Calculations on the etch step *ZrBr + HBr(g) → *ZrBr-Br + H (on 1 O), where Br is shared with Zr (HBr splitting its H-Br bond; once the site has reacted with 1 HBr) on adsorbate-free m-ZrO$_2$($\bar{1}$11) (simulation cell with a 1.33 nm² cross-section parallel to the surface) with rev-vdW-DF2//r²SCAN+rVV10 (remark: not checked against measurements; a barrierless path may exist; a higher saddle may lie on the way; other bonds change too; the product isn't quite the equation's; the saddle covers only a later part of the step; the saddle covers only part of the step) yield a reverse barrier (from an intermediate) of 0.56 eV.